Au2MnLi (Fm-3m, cubic) by TM → E_form -0.21 eV/atom